Simulation summary

According to r2SCAN meta-GGA, Pt7Ni (space group Fm-3m) (-1% biaxial strain in the (001) plane) has a ρ of 20.05 g/cm^3, an average nearest-neighbour interatomic distance of 2.732 Å, a shortest Ni nearest-neighbour distance of 2.732 Å, a maximum distance from Ni to its first-shell neighbors of 2.763 Å and an ε$_⊥$ (normal to the (001) plane) of 1.258 %.
According to r²SCAN+D3(BJ), MgHg$_2$Cl$_6$ (space group C2/m, no. 12) has a ρ of 4.777 g/cm^3, an average nearest-neighbour interatomic distance of 2.581 Å, an a-axis lattice constant of 16.15 Å, a lattice constant b of 3.787 Å, a c of 7.348 Å and an angle β between the conventional lattice vectors a and c of 99.17 degrees.
At the HSE06 hybrid DFT level, Si$_3$GeS$_4$Se$_4$ (space group P1, no. 1) shows a ρ of 3.300 g/cm^3, an average nearest-neighbour interatomic distance of 2.192 Å, an a-axis lattice constant of 6.090 Å, a lattice constant b of 6.093 Å, a c of 8.185 Å and a mean interatomic distance between germanium and its 4 nearest neighbouring atoms of 2.302 Å.
At the DFT (PBEsol) level, Ca$_4$PI$_5$ (space group C2/m, no. 12) shows a ρ of 3.986 g/cm^3, an average nearest-neighbour interatomic distance of 2.984 Å, an a-axis lattice constant of 19.02 Å, a lattice constant b of 4.307 Å, a c of 8.634 Å and an angle β between the conventional lattice vectors a and c of 103.4 degrees.
According to DFT (PBEsol), K$_3$CrMo$_2$O$_6$ (space group C2/m, no. 12) (remark: not the ground state) has a ρ of 5.315 g/cm^3, an average nearest-neighbour interatomic distance of 2.157 Å, an a-axis lattice constant of 5.185 Å, a lattice constant b of 8.967 Å, a c of 6.383 Å and an angle β between the conventional lattice vectors a and c of 105.7 degrees.
According to HSE06 hybrid DFT, KNaIn2Br4 (space group P2/m) has a ρ of 3.623 g/cm^3, an average nearest-neighbour interatomic distance of 3.199 Å, an a-axis lattice constant of 7.962 Å, a lattice constant b of 4.596 Å, a c of 8.101 Å and an angle β between the conventional lattice vectors a and c of 109.1 degrees.
At the r2SCAN meta-GGA level, HfNb$_4$ (space group C2/m, no. 12) shows a ρ of 9.734 g/cm^3, an average nearest-neighbour interatomic distance of 2.841 Å, an a-axis lattice constant of 13.96 Å, a lattice constant b of 4.646 Å, a c of 2.925 Å and an angle β between the conventional lattice vectors a and c of 98.37 degrees.
At the r2SCAN meta-GGA level, ScCoPdIn (space group F$\bar{4}$3m, no. 216) shows a ρ of 8.162 g/cm^3, an average nearest-neighbour interatomic distance of 2.780 Å, an a-axis lattice constant of 6.420 Å and a mean bond length between the Co site and its 12 nearest neighbours of 2.923 Å.
At the r2SCAN meta-GGA level, YIn$_4$N$_5$ (space group I$\bar{4}$m2, no. 119) shows a ρ of 6.370 g/cm^3, an average nearest-neighbour interatomic distance of 2.181 Å, an a-axis lattice constant of 3.587 Å, a c of 25.04 Å and a mean bond length between the Y site and its 4 nearest neighbours of 2.239 Å.
At the DFT (PBEsol) level, Co4NiPd3Si4 (space group I-42m) shows a ρ of 7.987 g/cm^3, an average nearest-neighbour interatomic distance of 2.254 Å, an a-axis lattice constant of 5.041 Å, a c of 11.88 Å and an average first-shell bond length around the Co site of 2.171 Å.
According to r2SCAN meta-GGA, RbCsNa$_2$SeS (space group Imm2, no. 44) has a ρ of 3.368 g/cm^3, an average nearest-neighbour interatomic distance of 3.093 Å, an a-axis lattice constant of 6.851 Å, a lattice constant b of 6.868 Å, a c of 15.73 Å and a mean bond length between the Cs site and its 9 nearest neighbours of 3.648 Å.
According to DFT (PBEsol), InAl$_3$N$_3$As (space group Pm, no. 6) has a ρ of 4.593 g/cm^3, an average nearest-neighbour interatomic distance of 1.983 Å, an a-axis lattice constant of 5.660 Å, a lattice constant b of 3.374 Å, a c of 5.920 Å and an angle β between the conventional lattice vectors a and c of 90.13 degrees.